First-principles data

crystal  symmetry  case  method  remark  result
electron attachment to an isolated SiF₃(NH₂) molecule with dissociation into neutral SiF₃ and the NH₂⁻ anion  -  -  PBE0-D3(BJ)//ωB97X-D3(BJ)  not checked against measurements  thermochemical threshold energy at 0 K 4.36 eV
interstitial H in amorphous In-Ga-Zn oxide (In:Ga:Zn = 1:1:2)  -  charge -1, as a hydroxyl whose O is bonded to In at 2.12 Å, In at 2.17 Å, with the next O 1.88 Å from H  r2SCAN  a learned potential made the glass; this method's wavenumbers just missed their lab check  harmonic O-H stretch wavenumber 3416 cm-1; O-H bond length 0.981 Å; Bader charge of H 0.60 e
GaSb  F4̄3m  hexagonal stacking inclusion, four layers thick, on (111), both interfaces combined, period 57 Å  HSE06 on r2SCAN geometries  not checked against measurements; a shift away from the gap comes only from the repetition  calculated band gap narrowing 0.028 eV; valence band edge relative to the perfect crystal's 0.045 eV; conduction band edge relative to the perfect crystal's 0.017 eV
adsorbate-free Si(001)-(2×1) strained biaxially by +1.5% in the surface plane  -  reaction SiH4(g) → SiH3* + H* (dissociative adsorption) at the two atoms of one dimer (bare Si and bare Si), 2.44 nm² surface cell  HSE06-D3(BJ)//r2SCAN+rVV10  not checked against measurements  adsorption energy before reaction (negative if bound) -0.48 eV; reaction energy (from the separated reactants to the product) -2.30 eV